Calculations on V$_{Ag}$ in tetragonal AIS (at the chemical potential limit most favorable to the defect) with r2SCAN with HSE06 band edges yield a defect formation energy of the +1 charge state for E$_{F}$ at the valence band edge of 1.58 eV, a defect formation energy of the 0 charge state for E$_{F}$ at the valence band edge of 1.23 eV and a defect formation energy of the -1 charge state for E$_{F}$ at the valence band edge of 1.31 eV.
Calculations on Nd$_{Zn}$ in MgSe$_{2}$Zn (P3m1) (at the chemical potential limit most favorable to the defect) with r2SCAN+rVV10 with HSE06 band edges yield a defect formation energy of the +1 charge state for E$_{F}$ at the valence band edge of -0.59 eV, a defect formation energy of the 0 charge state for E$_{F}$ at the valence band edge of 2.15 eV and a defect formation energy of the -1 charge state for E$_{F}$ at the valence band edge of 5.36 eV.